Calculated properties

| Crystal | Symmetry | Method | Remark | Mixing energy relative to Cd2PAt and Cd2AsAt in the I-42d structure [meV atom⁻¹] |
|---|---|---|---|---|
| ordered Cd2As0.5P0.5At | I-4 | LDA | doubtful: it includes the strain energy of another functional's geometry | 0.717 |